First-principles data

Within HSE06, CsAgBTe₂ (#21) is found to have a calculated electronic band gap of 2.17 eV.
BaWON₂ (#144) was studied in HSE06, where its calculated electronic band gap equals 2.48 eV.
Within PBE, Cs₂PbI₄ (#227) is found to have a calculated electronic band gap of 3.12 eV.
Within DD-r2SCANH with spin-orbit coupling, LuAgSe2 (P212121) is found to have a calculated electronic band gap of 2.25 eV.